ordered Cd₀.₅Zn₁.₅SnO₄ [R3̄m, No. 166] was studied in PBEsol, where its lowest optical phonon at the zone centre (negative if imaginary) equals 82.55 cm⁻¹. Within optB88-vdW, Ag₂Zr [I4/mmm, No. 139] (with the lattice vectors of YAg₂) is found to have a lowest optical phonon at the zone centre (negative if imaginary) of 94.04 cm⁻¹.